First-principles data

LiFeF4 (Cmmm); DFT (PBE) (remark: not the ground state); frequency of the lowest Γ-point optical mode (negative values denote imaginary frequencies): 72.55 cm⁻¹
Au1 Co1 Fe2 (Pmmm); MACE-MPA-0 (machine-learned potential) (remark: doubtful: it relaxed to a cell whose proportions differ from the given one's by over 8%); frequency of the lowest Γ-point optical mode (negative values denote imaginary frequencies): 103.6 cm⁻¹
Ag2 Cu1 Sn1 (P2_1/m); PET-OMAD-S (machine-learned potential); frequency of the lowest Γ-point optical mode (negative values denote imaginary frequencies): 68.02 cm⁻¹
Ga2Al3P4As (R3m); PET-OMat-S (machine-learned potential); frequency of the lowest Γ-point optical mode (negative values denote imaginary frequencies): 56.59 cm⁻¹
LiGaS2 (I-42d); DFT (PBE); frequency of the lowest Γ-point optical mode (negative values denote imaginary frequencies): 115.1 cm⁻¹
Ga3Al2P3As2 (Imm2); SevenNet-l3i5 (machine-learned potential); frequency of the lowest Γ-point optical mode (negative values denote imaginary frequencies): 63.29 cm⁻¹
β-InSe (P6_3/mmc), freestanding sheet, 2-layer; PET-OMat-S+D3(BJ) (machine-learned potential); frequency of the lowest Γ-point optical mode (negative values denote imaginary frequencies): 11.61 cm⁻¹
Au1 Ni1 Sn8 (C222); PET-OMat-S (machine-learned potential); frequency of the lowest Γ-point optical mode (negative values denote imaginary frequencies): 38.68 cm⁻¹
Fe1 H1 Se2 (Pnma); SevenNet-0 (machine-learned potential); frequency of the lowest Γ-point optical mode (negative values denote imaginary frequencies): 48.06 cm⁻¹
F2 H2 K2 Mg1 (I4/mmm); PBE+D3(BJ); frequency of the lowest Γ-point optical mode (negative values denote imaginary frequencies): 110.7 cm⁻¹
Co1 Mn1 S2 (P-3m1); PET-OMat-S (machine-learned potential); frequency of the lowest Γ-point optical mode (negative values denote imaginary frequencies): 130.1 cm⁻¹
Ag1 In2 K1 Se2 (P-3m1); SevenNet-0 (machine-learned potential); frequency of the lowest Γ-point optical mode (negative values denote imaginary frequencies): 42.07 cm⁻¹
ordered Sn0.5Si0.5C (I-42d); DFT (PBE); frequency of the lowest Γ-point optical mode (negative values denote imaginary frequencies): 165.5 cm⁻¹
Bi1 Sb3 Se2 Te4 (Cm); PET-MAD-S 1.6+D3(BJ) (machine-learned potential); frequency of the lowest Γ-point optical mode (negative values denote imaginary frequencies): 40.96 cm⁻¹
ordered GeS0.75Se1.25 (C2); PET-OMat-S (machine-learned potential); frequency of the lowest Γ-point optical mode (negative values denote imaginary frequencies): 27.43 cm⁻¹
Mo2 Nb1 W1 (Cmmm); PET-OMat-S (machine-learned potential); frequency of the lowest Γ-point optical mode (negative values denote imaginary frequencies): 96.68 cm⁻¹